Calculated properties

ordered Sn₀.₇₅Si₀.₂₅C (P-43m, #215) by PBE => E_f 0.56 eV atom⁻¹
IrAl₃ (R-3m, #166), uniaxial strain ∥ [1-100]: -2.4%, transverse dimensions constant by vdW-DF-cx (remark: doubtful) => mean carrier speed at the Fermi energy 6.448 10⁵ m/s